Cr3Mn3In2 (P4/mmm) / r2SCAN / formation energy per atom -0.01 eV atom⁻¹
Ni₂Sb₂Te₅ (No. 1) / r2SCAN+rVV10 / formation energy per atom -0.17 eV atom⁻¹
copper beryllium gallium telluride (CuBe₂GaTe₄) (No. 82) / r2SCAN / formation energy per atom -0.39 eV atom⁻¹
Ti4Mo2Mn7 (R-3m) / PBEsol / formation energy per atom -0.23 eV atom⁻¹
Pd₅C₃Bi (No. 5) / r2SCAN+rVV10 / formation energy per atom -0.11 eV atom⁻¹
cesium cobalt iron oxide (Cs₃CoFe₃O₈) (No. 9) / HSE06 / formation energy per atom -1.61 eV atom⁻¹
GeMoO₅ (No. 46) / r2SCAN / formation energy per atom -1.92 eV atom⁻¹
Mo₂MnIr₉ intermetallic (No. 166) / r2SCAN+rVV10 / formation energy per atom -0.29 eV atom⁻¹
RuIr2O7 (P42/mmc) / r2SCAN+rVV10 / formation energy per atom -0.81 eV atom⁻¹
LiAlHO (P2/m) / r2SCAN+rVV10 / formation energy per atom -1.50 eV atom⁻¹
cobalt molybdenum fluoride (CoMoF₇) (No. 74) / r2SCAN+U+rVV10 / formation energy per atom -2.50 eV atom⁻¹
V₃In₂Sn₅ intermetallic (No. 38) / r2SCAN / formation energy per atom 0.08 eV atom⁻¹
W4B6O15 (R3) / r2SCAN+U / formation energy per atom -2.21 eV atom⁻¹
ScSiF₇ (No. 74) / r2SCAN+U+rVV10 / formation energy per atom -3.73 eV atom⁻¹
yttrium bismuth cobalt oxide (YBiCoO₆) (No. 14) / r2SCAN+U+rVV10 / formation energy per atom -1.73 eV atom⁻¹
CmPS₃ (No. 11) / r2SCAN / formation energy per atom -1.23 eV atom⁻¹
hcp wolfram / r2SCAN / formation energy per atom 0.57 eV atom⁻¹
YB6 (Pm-3m) / r2SCAN / formation energy per atom -0.46 eV atom⁻¹
MnVBO₄ (No. 62) / r2SCAN+U / formation energy per atom -2.43 eV atom⁻¹
ZnSn2Sb2 (I41/amd) / HSE06+D3 / formation energy per atom -0.02 eV atom⁻¹
lithium technetium oxide (Li₂Tc₄O₉) (No. 165) / r2SCAN / formation energy per atom -1.76 eV atom⁻¹
Zr₆FeAl₂ intermetallic (No. 189) / r2SCAN / formation energy per atom -0.27 eV atom⁻¹
Hf2Te5 (C2/m) / r2SCAN+rVV10 / formation energy per atom -0.82 eV atom⁻¹
iron gallium molybdenum oxide (Fe₂GaMoO₆) (No. 146) / r2SCAN+U / formation energy per atom -1.84 eV atom⁻¹
Au₃Ga₅Al intermetallic (No. 156) / r2SCAN / formation energy per atom -0.26 eV atom⁻¹
zinc-blende copper monochloride (No. 216) / r2SCAN / formation energy per atom -0.55 eV atom⁻¹; vs experiment: formation enthalpy -136 kJ/mol (cubic)
strontium vanadium antimonide (Sr₃VSb₃) (No. 67) / r2SCAN / formation energy per atom -0.94 eV atom⁻¹
Fe7Al (Pm-3) / r2SCAN / formation energy per atom 0.00 eV atom⁻¹
KAlBi intermetallic (No. 15) / r2SCAN / formation energy per atom -0.24 eV atom⁻¹
MgScHfTiO₆ (No. 146) / r2SCAN / formation energy per atom -3.42 eV atom⁻¹
NbPd3Te3 (Pmma) / r2SCAN+rVV10 / formation energy per atom -0.33 eV atom⁻¹
lanthanum ruthenium hydride (LaRuH₆) (No. 13) / r2SCAN / formation energy per atom -0.30 eV atom⁻¹